Simulation summary

According to r²SCAN, Pd at the Σ9 (111)/(-1-15)[1-10] asymmetric tilt grain boundary in fcc Cu (most stable site, one solute atom per 1.00 nm²) has a shortest Pd-Cu distance from the solute of 2.56 Å, a Bader charge of the Pd solute of -0.38 e and a Voronoi volume of the Pd solute of 13.2 Å³.